Within r²SCAN, Sc5Mg4Ti (space group No. 123) is found to have a C11 of 105 GPa, a C12 of 11.4 GPa, a C13 of 46.6 GPa, a C33 of 70.8 GPa, a C44 of 57.9 GPa and a C66 of 18.0 GPa.